Simulation summary

Calculations on MoO2Cl2 adsorbed on a full inhibitor layer of benzenethiol (bound by PhSH → C6H5* + S* + ½ H2; 2.0 per nm²), less one molecule per cell, on clean (110) surface of molybdenum (1.54 nm² cell) with optB88-vdW//r2SCAN+rVV10 (remark: not checked against measurements) yield a non-dissociative adsorption energy (negative if bound) of -4.67 eV. Calculations on dichlorobis(cyclopentadienyl)hafnium adsorbed on a full inhibitor layer of butanethiol (bound by BuSH + OH* → C4H9S* + H2O; 3.3 per nm²) on amorphous HfO2 with 6.7 OH per nm² (1.19 nm² cell) with rev-vdW-DF2//r2SCAN+rVV10 (remark: not checked against measurements; one patch of a glass that a learned potential made) yield a non-dissociative adsorption energy (negative if bound) of -0.74 eV.